Simulation summary

AlCdCuTe₃ (Cm) was studied in r2SCAN+SOC (remark: The undoped crystal's own electrons and holes change the coefficient by 10 μV/K or more up to 10¹⁸ per cm³ at 900 K, and the second set's often at heavier doping and lower temperature too. Those values hang on the gap, and on giving electrons and holes the same relaxation time. r2SCAN usually makes a gap too narrow. HSE06 gives these bands a gap of 1.36 eV), where its intrinsic Seebeck coefficient at 600 K equals -382 μV/K and its intrinsic Seebeck coefficient at 900 K equals -258 μV/K.
O₃Tl₄ (P2₁/m) was studied in HSE06+SOC, where its intrinsic Seebeck coefficient at 600 K equals -546 μV/K and its intrinsic Seebeck coefficient at 900 K equals -417 μV/K.
Within HSE06+SOC, Cd2SnGeP4 (I-4) is found to have an intrinsic Seebeck coefficient at 900 K of -481 μV/K.
Within HSE06+SOC, Ba2SiP2 (P21/c) is found to have a Seebeck coefficient along the maximum-conductivity direction at zero doping and T = 600 K of -359 μV/K, a Seebeck coefficient along the maximum-conductivity direction at zero doping and T = 900 K of -271 μV/K, an undoped Seebeck coefficient along the second-best conducting direction at 600 K of 111 μV/K, an undoped Seebeck coefficient along the second-best conducting direction at 900 K of -414 μV/K, a thermoelectric power of the undoped crystal along its least conducting principal axis at 600 K of -462 μV/K and a thermoelectric power of the undoped crystal along its least conducting principal axis at 900 K of 36 μV/K.
Within HSE06+SOC, SiSrZn (P6₃/mmc) is found to have an intrinsic Seebeck coefficient at 300 K of -10 μV/K, an intrinsic Seebeck coefficient at 600 K of -5 μV/K and an intrinsic Seebeck coefficient at 900 K of 1 μV/K.
Within r2SCAN+SOC, Cl₄Cs₂I₂Pd (I4/mmm) (remark: The undoped crystal's own electrons and holes change the coefficient by 10 μV/K or more up to 10¹⁸ per cm³ at 600 K and up to 10¹⁹ at 900 K, and the second set's often at heavier doping and lower temperature too. Those values, of which some even have their sign reversed, hang on the gap, and on giving electrons and holes the same relaxation time. r2SCAN usually makes a gap too narrow. HSE06 gives these bands a gap of 1.30 eV) is found to have an undoped thermopower at 600 K with ∇T along a of 221 μV/K, an undoped thermopower at 900 K with ∇T along a of 180 μV/K, a Seebeck tensor component Scc at 600 K without doping of -642 μV/K and a Seebeck tensor component Scc at 900 K without doping of -467 μV/K.
Within HSE06+SOC, Sb₈Te₉ (R3̄m) is found to have an undoped thermopower at 300 K with ∇T along a of 42 μV/K, an undoped thermopower at 600 K with ∇T along a of 1 μV/K and an undoped thermopower at 900 K with ∇T along a of -17 μV/K.
Within HSE06+SOC, As₄CdSi₂Zn (I4̄) is found to have an intrinsic Seebeck coefficient at 900 K of -407 μV/K.
SSe₂ (P1) was studied in r2SCAN+SOC (remark: The undoped crystal's own electrons and holes change the coefficient by 10 μV/K or more up to 10¹⁸ per cm³ at 900 K, and the second set's often at heavier doping and lower temperature too. Those values hang on the gap, and on giving electrons and holes the same relaxation time. r2SCAN usually makes a gap too narrow. HSE06 gives these bands a gap of 1.95 eV), where its Seebeck coefficient along the maximum-conductivity direction at zero doping and T = 900 K equals -677 μV/K, its undoped Seebeck coefficient along the second-best conducting direction at 900 K equals -568 μV/K and its thermoelectric power of the undoped crystal along its least conducting principal axis at 900 K equals 273 μV/K.
Within HSE06+SOC, CdGaSSb (R3m) is found to have an intrinsic Seebeck coefficient at 600 K of -93 μV/K and an intrinsic Seebeck coefficient at 900 K of -89 μV/K.
Within HSE06+SOC, As₂Mg₂Sr (P3̄m1) is found to have an intrinsic Seebeck coefficient at 900 K of -367 μV/K.
silicon monotelluride (Cm) was studied in HSE06+SOC, where its Seebeck coefficient along the maximum-conductivity direction at zero doping and T = 600 K equals -240 μV/K, its Seebeck coefficient along the maximum-conductivity direction at zero doping and T = 900 K equals -191 μV/K, its undoped Seebeck coefficient along the second-best conducting direction at 600 K equals -132 μV/K, its undoped Seebeck coefficient along the second-best conducting direction at 900 K equals -50 μV/K, its thermoelectric power of the undoped crystal along its least conducting principal axis at 600 K equals -194 μV/K and its thermoelectric power of the undoped crystal along its least conducting principal axis at 900 K equals -234 μV/K.
Cu2CdSiSe4 (I-42m) was studied in r2SCAN+SOC (remark: The undoped crystal's own electrons and holes change the coefficient by 10 μV/K or more up to 10¹⁹ per cm³ at 900 K, and the second set's often at heavier doping and lower temperature too. Those values hang on the gap, and on giving electrons and holes the same relaxation time. r2SCAN usually makes a gap too narrow. HSE06 gives these bands a gap of 1.45 eV), where its intrinsic Seebeck coefficient at 600 K equals -433 μV/K and its intrinsic Seebeck coefficient at 900 K equals -280 μV/K.
Within r2SCAN+SOC, BaCuLaS₂Te (Cmcm) (remark: The undoped crystal's own electrons and holes change the coefficient by 10 μV/K or more up to 10¹⁸ per cm³ at 900 K, and the second set's often at heavier doping and lower temperature too. Those values hang on the gap, and on giving electrons and holes the same relaxation time. r2SCAN usually makes a gap too narrow. HSE06 gives these bands a gap of 1.60 eV) is found to have an intrinsic Seebeck coefficient at 600 K of -89 μV/K and an intrinsic Seebeck coefficient at 900 K of -126 μV/K.
Within r2SCAN+SOC, MgHgCd2Se4 (I-42m) (remark: The undoped crystal's own electrons and holes change the coefficient by 10 μV/K or more up to 10¹⁸ per cm³ at 900 K, and the second set's often at heavier doping and lower temperature too. Those values hang on the gap, and on giving electrons and holes the same relaxation time. r2SCAN usually makes a gap too narrow. HSE06 gives these bands a gap of 1.50 eV) is found to have an undoped thermopower at 600 K with ∇T along a of -677 μV/K, an undoped thermopower at 900 K with ∇T along a of -444 μV/K, a Seebeck tensor component Scc at 600 K without doping of -657 μV/K and a Seebeck tensor component Scc at 900 K without doping of -425 μV/K.
Within r2SCAN+SOC, LaYS2F2 (P4mm) is found to have an undoped thermopower at 900 K with ∇T along a of -581 μV/K and a Seebeck tensor component Scc at 900 K without doping of -377 μV/K.
Y3BiO3 (C2/m) was studied in HSE06+SOC, where its Seebeck coefficient along the maximum-conductivity direction at zero doping and T = 600 K equals 634 μV/K, its Seebeck coefficient along the maximum-conductivity direction at zero doping and T = 900 K equals 452 μV/K, its undoped Seebeck coefficient along the second-best conducting direction at 600 K equals -371 μV/K, its undoped Seebeck coefficient along the second-best conducting direction at 900 K equals -284 μV/K, its thermoelectric power of the undoped crystal along its least conducting principal axis at 600 K equals -60 μV/K and its thermoelectric power of the undoped crystal along its least conducting principal axis at 900 K equals -94 μV/K.
Within HSE06+SOC, GeHgSe (P3m1) is found to have an undoped thermopower at 300 K with ∇T along a of -438 μV/K, an undoped thermopower at 600 K with ∇T along a of -298 μV/K, an undoped thermopower at 900 K with ∇T along a of -249 μV/K, a Seebeck tensor component Scc at 300 K without doping of 263 μV/K, a Seebeck tensor component Scc at 600 K without doping of 169 μV/K and a Seebeck tensor component Scc at 900 K without doping of 131 μV/K.
Ag₃S₄Sb (I4̄2m) was studied in r2SCAN+SOC (remark: The undoped crystal's own electrons and holes change the coefficient by 10 μV/K or more up to 10¹⁹ per cm³ at 600 K and up to 10¹⁹ at 900 K, and the second set's often at heavier doping and lower temperature too. Those values, of which some even have their sign reversed, hang on the gap, and on giving electrons and holes the same relaxation time. r2SCAN usually makes a gap too narrow. HSE06 gives these bands a gap of 1.16 eV), where its undoped thermopower at 300 K with ∇T along a equals -599 μV/K, its undoped thermopower at 600 K with ∇T along a equals -267 μV/K, its undoped thermopower at 900 K with ∇T along a equals -167 μV/K, its Seebeck tensor component Scc at 300 K without doping equals -557 μV/K, its Seebeck tensor component Scc at 600 K without doping equals -253 μV/K and its Seebeck tensor component Scc at 900 K without doping equals -164 μV/K.
Within r2SCAN+SOC, copper zinc tin sulfide (Pmn2₁) (remark: The undoped crystal's own electrons and holes change the coefficient by 10 μV/K or more up to 10¹⁹ per cm³ at 600 K and up to 10²⁰ at 900 K, and the second set's often at heavier doping and lower temperature too. Those values, of which some even have their sign reversed, hang on the gap, and on giving electrons and holes the same relaxation time. r2SCAN usually makes a gap too narrow. HSE06 gives these bands a gap of 1.22 eV) is found to have an intrinsic Seebeck coefficient at 300 K of -473 μV/K, an intrinsic Seebeck coefficient at 600 K of -252 μV/K and an intrinsic Seebeck coefficient at 900 K of -172 μV/K.
Cu₂HfTe₃ (C2/m) was studied in r2SCAN+SOC (remark: The undoped crystal's own electrons and holes change the coefficient by 10 μV/K or more up to 10¹⁹ per cm³ at 300 K, up to 10¹⁹ at 600 K and up to 10²⁰ at 900 K, and the second set's often at heavier doping and lower temperature too. Those values, of which some even have their sign reversed, hang on the gap, and on giving electrons and holes the same relaxation time. r2SCAN usually makes a gap too narrow. HSE06 gives these bands a gap of 0.41 eV), where its thermoelectric power of the undoped crystal along its least conducting principal axis at 300 K equals 63 μV/K, its thermoelectric power of the undoped crystal along its least conducting principal axis at 600 K equals 120 μV/K and its thermoelectric power of the undoped crystal along its least conducting principal axis at 900 K equals 104 μV/K.
AgCu₂NbSe₄ (P4̄2m) was studied in r2SCAN+SOC, where its intrinsic Seebeck coefficient at 900 K equals 161 μV/K.
Within HSE06+SOC, As₄Pd₄Zr₃ (Pm) is found to have a thermoelectric power of the undoped crystal along its least conducting principal axis at 300 K of -10 μV/K, a thermoelectric power of the undoped crystal along its least conducting principal axis at 600 K of -13 μV/K and a thermoelectric power of the undoped crystal along its least conducting principal axis at 900 K of -15 μV/K.
Within r2SCAN+SOC, Ga2Se2S (Cc) is found to have an intrinsic Seebeck coefficient at 900 K of -667 μV/K.